Simulation summary

- gas-phase ion-pair formation e⁻ + SiF3(NEt2) → SiF2(NEt2)⁺ + F⁻ + e⁻: r²SCAN-D4//ωB97X-D3(BJ) (remark: not checked against measurements) thermochemical threshold energy at 0 K 10.55 eV
- a-SiO2 (4.1 OH/nm²), trichloro(cyclopentadienyl)hafnium adsorbed on a full inhibitor layer of bis(dimethylamino)dimethylsilane (bound by SiMe2(NMe2)2 + H* → SiC4H12N* + C2H7N; 2.1 per nm²), less one molecule per cell,, in-plane cell area 1.45 nm²: transition-state theory on r²SCAN+rVV10 (remark: not checked against measurements; one patch of a glass that a learned potential made; the reference layer relaxed to a lower form; the slab has a lower form; with estimated vibrations) Arrhenius activation energy of molecular desorption (250 °C) 0.60 eV, log10 of the prefactor of molecular desorption in s⁻¹ (250 °C) 17.8, log10 of the rate constant of molecular desorption in s⁻¹ (150 °C) 10.6, log10 of the rate constant of molecular desorption in s⁻¹ (250 °C) 12.0, log10 of the rate constant of molecular desorption in s⁻¹ (350 °C) 12.9
- indium(III) nitride in P63mc, hexagonal, cubic stacking inclusion, four layers thick, on (0001), for the two interfaces together: HSE06 on r²SCAN geometries (remark: not checked against measurements) fault energy 203 mJ/m²
- free-standing brookite TiO2 nanosheet with (100) faces and 6 cation layers, indices for (a, b, c) = (9.2, 5.4, 5.1) Å, 3 HF(ads) per 28 Å² on each side: HSE06 on r²SCAN+rVV10 geometries (remark: not checked against measurements; these methods wrongly put other TiO2 phases below rutile) energy relative to the bulk rutile (P42/mnm) phase and free HF at 0 K -340.9 meV per cation, energy of the crystal that it was cut from relative to the bulk rutile (P42/mnm) phase -41.7 meV per cation
- AlH(CH3)I(ads) → AlHI(ads) + CH3(ads) on Al3Ti(110) with Al termination: optB88-vdW//rev-vdW-DF2 (remark: this method puts whole depositions too far uphill) reaction energy (each species adsorbed separately) 0.43 eV
- 4H-silicon carbide, complex of boron replacing carbon and oxygen at an interstitial site, 4H polytype, charge +2, spin 1/2, on the quasi-cubic site of C, about Cs symmetry, nucleus: Si with 3 C at 1.84 to 1.86 Å and 1 B at 1.96 Å, 1.96 Å from the atom with the most spin, mean of 2 alike: r²SCAN on HSE06 geometries (remark: the isotropic part lacks core polarization) isotropic ²⁹Si hyperfine coupling a -22.8 MHz, axial ²⁹Si hyperfine coupling b (A∥ = a + 2b) -17.9 MHz
- first transition state in the aqueous cleavage of the Ge-O bond of GeH3-OH by H2O2 (keeping its O-O bond), 3 further explicit waters, etchant at 1 mol/L, associative path; at this point: Ge-O forms and 4 H transfers: ωB97M-V/SMD//B3LYP-D4 Ge-O Wiberg bond order (bond to the leaving group) 0.48, intrinsic atomic orbital charge on the central Ge 0.79 e, intrinsic atomic orbital charge on the leaving O -0.89 e, Ge-O Wiberg bond order (forming bond) 0.38
- one hafnium atom on an unsupported 1H-phase MoS2 monolayer with one sulfur vacancy on the upper side: HSE06+rVV10 on r²SCAN+rVV10 geometries (remark: the same calculation in r2SCAN+rVV10 missed its lab check) binding energy (at its deepest site, against the free atom, positive if bound) 7.15 eV, energy relative to the free atom (at the transition state for passing through) -1.84 eV, energy relative to an adatom on the pristine sheet (at its deepest site) -4.52 eV, energy relative to an adatom on the pristine sheet (at the transition state for passing through) 0.79 eV
- rearranged form of amorphous Si3N4 with NH2 and NH, recoil ejection of H from the surface, kick along the outward normal to the H atom, which has 1 H-N bond to the surface and is outermost, 1.16 nm² cell at 0 K: r²SCAN molecular dynamics (remark: not checked against measurements; a learned potential made the glass; from the kinematics of one elastic head-on hit from behind, so not a sputtering threshold) minimum He ion energy to give the threshold recoil 8.67 eV, minimum Ne ion energy to give the threshold recoil 30.8 eV, minimum Ar ion energy to give the threshold recoil 58.1 eV, minimum Kr ion energy to give the threshold recoil 119 eV, minimum Xe ion energy to give the threshold recoil 184 eV, minimum electron energy to give the threshold recoil 2.56 keV
- a-Al2O3 (7.2 OH/nm²), reaction O-H* + SiMe2(nBu)(NMe2) → O-SiMe2(nBu)* + HNMe2 (SiMe2(nBu)(NMe2) = butyl(dimethylamino)dimethylsilane), in-plane cell area 2.22 nm²: r²SCAN+rVV10 (remark: one patch of a glass that a learned potential made; the slab has a lower form) length of the new Si-O bond in the product 1.69 Å
- bare amorphous HfO2, reaction Hf(hfac)* + Hhfac(g) → Hf(hfac)2* + H* (on O) at a top Hf atom (originally bonded to 5 O), 1.19 nm² cell: HSE06-D3(BJ)//r²SCAN+rVV10 (remark: not checked against measurements; a state may be metastable; crowded by its periodic images; one patch of a glass that a learned potential made) reaction energy of the ligand's uptake -1.19 eV
- the gas-phase dissociative ionization e⁻ + YBr2(NH2) → YBr(NH2) + Br⁺ + 2 e⁻: r²SCAN-D4//ωB97X-D3(BJ) (remark: not checked against measurements) thermochemical threshold energy at 0 K 16.62 eV